Computed values

- hydrogen interstitial defect in amorphous In-Ga-Zn oxide of metal composition In:Ga:Zn = 2:2:1, 168-atom supercell, sample 1, EF at the CBM, referenced to ½H2: HSE06 (remark: a learned potential made the glass; not checked against measurements; the trap may ionise in a larger cell; includes a lasting rearrangement of the glass) minimum E_form over sites (q = -1, hydroxyl next to 2 trapped electrons) 0.53 eV
- interstitial H in amorphous InGaZnO4 of low density (4.75 g/cm³), 168-atom sample no. 6, Fermi level at the conduction band minimum, against ½H2: HSE06 (remark: a learned potential made the glass; not checked against measurements; includes a lasting rearrangement of the glass) minimum E_form over sites (q = -1, hydroxyl next to 2 trapped electrons) -0.69 eV
- oxygen vacancy in amorphous indium–gallium–zinc oxide (In:Ga:Zn atomic ratio 1:2:1), 171-atom supercell, sample 8, EF at the CBM, referenced to ½O2: HSE06 (remark: a learned potential made the glass; not checked against measurements; corrected for the glass's own relaxation) formation energy of the most favorable site in the +2 charge state 2.79 eV
- interstitial H in amorphous In-Ga oxide (In:Ga = 3:1), 180-atom sample no. 4, Fermi level at the conduction band minimum, against ½H2: HSE06 (remark: a learned potential made the glass; not checked against measurements) formation energy of the most favorable site in the +1 charge state -1.19 eV, formation energy E_f at the most favorable site for charge -1, with the -1 state restricted to the hydride 1.01 eV
- interstitial H in amorphous In-Zn-O with an In/Zn atomic ratio of 1/1, 162-atom supercell, sample 2, EF at the CBM, referenced to ½H2: HSE06 (remark: a learned potential made the glass; not checked against measurements) formation energy of the most favorable site in the +1 charge state -1.36 eV, formation energy E_f at the most favorable site for charge -1, with the -1 state restricted to the hydride 0.89 eV
- oxygen vacancy in amorphous In–Zn–O (In:Zn = 1:2), 156-atom supercell, sample 3, EF at the CBM, referenced to ½O2: HSE06 (remark: a learned potential made the glass; not checked against measurements) formation energy of the most favorable site in the +2 charge state 1.35 eV, formation energy of the most favorable site in the 0 charge state 1.96 eV
- oxygen vacancy in amorphous In–Ga–O (In:Ga = 2:1), 180-atom supercell, sample 5, EF at the CBM, referenced to ½O2: HSE06 (relaxed in HSE06) (remark: a learned potential made the glass; not checked against measurements; corrected for the glass's own relaxation) formation energy of the most favorable site in the +2 charge state 1.31 eV
- hydrogen interstitial defect in amorphous In-Ga-Zn oxide of metal composition In:Ga:Zn = 2:1:3, 162-atom supercell, sample 5, EF at the CBM, referenced to ½H2: DD-PBE0 (remark: a learned potential made the glass; not checked against measurements) formation energy of the most favorable site in the +1 charge state -1.04 eV, formation energy E_f at the most favorable site for charge -1, with the -1 state restricted to the hydride 0.18 eV, minimum E_form over sites (q = -1, hydroxyl next to 2 trapped electrons) 0.03 eV
- oxygen vacancy in amorphous In–Zn–O (In:Zn = 2:1), 168-atom supercell, sample 3, EF at the CBM, referenced to ½O2: r²SCAN (remark: a learned potential made the glass; not checked against measurements; the neutral vacancy may ionise in a larger cell) formation energy of the most favorable site in the 0 charge state 2.11 eV
- interstitial H in amorphous In-Ga-Zn oxide (In:Ga:Zn = 3:2:1), 174-atom sample no. 2, Fermi level at the conduction band minimum, against ½H2: r²SCAN (remark: a learned potential made the glass; not checked against measurements; includes a lasting rearrangement of the glass) minimum E_form over sites (q = -1, hydroxyl next to 2 trapped electrons) -0.21 eV
- interstitial H in amorphous In-Ga-O with an In/Ga atomic ratio of 1/5, 180-atom supercell, sample 6, EF at the CBM, referenced to ½H2: HISS (remark: a learned potential made the glass; not checked against measurements; includes a lasting rearrangement of the glass) minimum E_form over sites (q = -1, hydroxyl next to 2 trapped electrons) -0.07 eV
- oxygen vacancy in amorphous Ga–Zn–O (Ga:Zn = 1:5), 150-atom supercell, sample 3, EF at the CBM, referenced to ½O2: HISS (remark: a learned potential made the glass; not checked against measurements) formation energy of the most favorable site in the +2 charge state 4.19 eV, formation energy of the most favorable site in the 0 charge state 2.83 eV
- an O vacancy in amorphous In-Zn oxide (In:Zn = 5:1), 174-atom sample no. 7, Fermi level at the conduction band minimum, against ½O2: r²SCAN (remark: a learned potential made the glass; not checked against measurements) formation energy of the most favorable site in the 0 charge state 2.82 eV
- interstitial H in amorphous In-Ga-O with an In/Ga atomic ratio of 1/2, mean over samples, EF = E_CBM, vs. ½H2: r²SCAN (remark: a learned potential made the glass; not checked against measurements) formation energy of the most favorable site in the +1 charge state -1.00 eV, formation energy E_f at the most favorable site for charge -1, with the -1 state restricted to the hydride 0.76 eV
- oxygen vacancy in amorphous Ga–Zn–O (Ga:Zn = 2:1), 168-atom supercell, sample 6, EF at the CBM, referenced to ½O2: r²SCAN (remark: a learned potential made the glass; not checked against measurements) formation energy of the most favorable site in the +2 charge state 3.57 eV
- interstitial H in amorphous In-Ga-Zn oxide (In:Ga:Zn = 10:1:1), mean over samples, Fermi level at the conduction band minimum, against ½H2: HSE06 (remark: a learned potential made the glass; not checked against measurements) formation energy of the most favorable site in the +1 charge state -1.72 eV, formation energy E_f at the most favorable site for charge -1, with the -1 state restricted to the hydride 0.77 eV
- interstitial H in amorphous In-Ga-Zn oxide (In:Ga:Zn = 1:3:6), 154-atom sample no. 5, Fermi level at the conduction band minimum, against ½H2: r²SCAN (remark: a learned potential made the glass; not checked against measurements; includes a lasting rearrangement of the glass) minimum E_form over sites (q = -1, hydroxyl next to 2 trapped electrons) 0.70 eV
- interstitial H in amorphous Ga-Zn-O with an Ga/Zn atomic ratio of 1/1, 162-atom supercell, sample 2, EF at the CBM, referenced to ½H2: HSE06 (remark: a learned potential made the glass; not checked against measurements) formation energy E_f at the most favorable site for charge -1, with the -1 state restricted to the hydride -0.22 eV
- hydrogen interstitial defect in amorphous In-Ga-Zn oxide of metal composition In:Ga:Zn = 3:1:2, 168-atom supercell, sample 6, EF at the CBM, referenced to ½H2: r²SCAN (remark: a learned potential made the glass; not checked against measurements; includes a lasting rearrangement of the glass) minimum E_form over sites (q = -1, hydroxyl next to 2 trapped electrons) 1.09 eV
- hydrogen interstitial defect in amorphous In-Ga-Zn oxide of metal composition In:Ga:Zn = 1:3:2, 168-atom supercell, sample 7, EF at the CBM, referenced to ½H2: DD-PBE0 (remark: a learned potential made the glass; not checked against measurements) formation energy of the most favorable site in the +1 charge state 0.00 eV, formation energy E_f at the most favorable site for charge -1, with the -1 state restricted to the hydride -0.22 eV, minimum E_form over sites (q = -1, hydroxyl next to 2 trapped electrons) -0.62 eV
- hydrogen interstitial defect in amorphous In-Ga-Zn oxide of metal composition In:Ga:Zn = 4:2:3, 168-atom supercell, sample 1, EF at the CBM, referenced to ½H2: HSE06 (relaxed in HSE06) (remark: a learned potential made the glass; not checked against measurements) formation energy of the most favorable site in the +1 charge state -1.25 eV, formation energy E_f at the most favorable site for charge -1, with the -1 state restricted to the hydride 0.87 eV, minimum E_form over sites (q = -1, hydroxyl next to 2 trapped electrons) 0.76 eV
- interstitial H in amorphous In-Ga-Zn oxide (In:Ga:Zn = 2:3:1), 174-atom sample no. 4, Fermi level at the conduction band minimum, against ½H2: HISS (remark: a learned potential made the glass; not checked against measurements) formation energy of the most favorable site in the +1 charge state -0.91 eV, formation energy E_f at the most favorable site for charge -1, with the -1 state restricted to the hydride 0.39 eV
- oxygen vacancy in amorphous indium–gallium–zinc oxide (In:Ga:Zn atomic ratio 3:1:1), 168-atom supercell, sample 2, EF at the CBM, referenced to ½O2: r²SCAN (remark: a learned potential made the glass; not checked against measurements) formation energy of the most favorable site in the +2 charge state 0.85 eV, formation energy of the most favorable site in the 0 charge state 2.80 eV
- interstitial H in amorphous Ga-Zn oxide (Ga:Zn = 5:1), mean over samples, Fermi level at the conduction band minimum, against ½H2: r²SCAN (remark: a learned potential made the glass; not checked against measurements) formation energy of the most favorable site in the +1 charge state -0.55 eV, formation energy E_f at the most favorable site for charge -1, with the -1 state restricted to the hydride 0.42 eV